Calculated properties

r²SCAN run on hexagonal Y6PtIn2 (#189), Ta_Y center (14-fold site), 1 out of 18 finished: substitutional energy = 1.4 eV
r²SCAN run on rhombohedral In3Sn3Se8 (#166), Cl_Se center (next to 1 In and 3 Sn), 1 out of 16 finished: electronic DOS in a window of about ±0.4 eV centered on the Fermi energy = 0.254 states/eV per atom
PBEsol run on VW, (100) surface slab, around 8 angstroms thick, outermost vanadium swapped out for tantalum finished: electronic DOS in a window of about ±0.2 eV centered on the Fermi energy = 1.062 states/eV per atom
HSEsol run on BaPdGe3, (100) surface slab, around 9 angstroms thick, outermost palladium swapped out for platinum (remark: doubtful) finished: electronic DOS in a window of about ±0.2 eV centered on the Fermi energy = 0.325 states/eV per atom
PET-OMat-S (machine-learned potential) run on tetragonal IrPt4Pd3 (#139) finished: enthalpy of formation = 0.0 eV atom⁻¹
r²SCAN run on Rh4NiSi2 (R-3m), neutral Si-on-Ni antisite, 28-atom cell, from the pure elements finished: E_form = -1.8 eV
HSE06 run on Sc3Rh2In3 (P-62m), (10-10) surface, 12.8 Å film (remark: doubtful: it includes the strain energy of another functional's geometry) finished: surface energy per unit area = 1.5 J/m²
r2SCAN+SOC run on tetragonal LaIrSn3(100) surface (#107), 7.1 Å slab finished: E_vac − EF = 4.2 eV
PBEsol run on orthorhombic Mg3SiO (#74) finished: theoretical VBM–CBM gap = 0.0 eV
HISS run on Y2PtGa8 (P4/mmm), neutral Ga vacancy (site 2 of 3), 33-atom cell finished: electronic DOS in a window of about ±0.4 eV centered on the Fermi energy = 0.282 states/eV per atom
PBEsol run on tetragonal Ba4As2O(100) surface (#107), 12.6 Å slab finished: E_vac − EF = 2.3 eV
r2SCAN+SOC run on LaRh2P2 (I4/mmm) finished: electronic DOS in a window of about ±0.2 eV centered on the Fermi energy = 0.402 states/eV per atom